DFT results

* amorphous InGaZnO4 (cooled at 270 K/ps), Zn atom (bonded to 4 O; 3.81 Å from the defect) at an O vacancy (charge +2; the missing O was bonded to 2 In and 1 Zn; nearest metals Zn at 2.0 Å, In at 2.5 Å, In at 2.6 Å, Zn at 2.8 Å and Zn at 3.0 Å): r2SCAN (remark: not checked against measurements; a learned potential made the glass; includes a lasting rearrangement of the glass; without the cell's charged background, about 0.2 eV higher per unit of positive charge; with the core hole its sign may differ) initial-state ΔBE(Zn 1s) vs. the Zn mean in the defect-free film 0.01 eV, initial-state ΔBE(Zn 1s) vs. the same atom without the defect -0.03 eV